* amorphous InGaZnO4 (a-InGaZnO4), In atom (neighbours O at 2.08, 2.16, 2.17, 2.20, 2.25 and 2.32 Å; nearest metal Ga at 2.97 Å; 4.4 Å from the defect) at an O vacancy holding two H (charge +1; as two H on metals; the missing O was bonded to 2 In, 1 Ga and 1 Zn; nearest metals Ga at 2.1 Å, In at 2.2 Å, Zn at 2.3 Å, In at 2.5 Å and Zn at 3.2 Å): r2SCAN (remark: a learned potential made the glass; the structure isn't a minimum in HSE06; this method's Ga and In couplings were 30 to 70% too small in two measured radicals; the isotropic part lacks core polarization; this form is never the stable one in HSE06) isotropic ¹¹⁵In HFCC -47.7 MHz, ¹¹⁵In hyperfine coupling tensor principal component (smallest in magnitude) -34.5 MHz, intermediate-magnitude principal value of the ¹¹⁵In hyperfine tensor -53.5 MHz, ¹¹⁵In hyperfine coupling tensor principal component (largest in magnitude) -55.2 MHz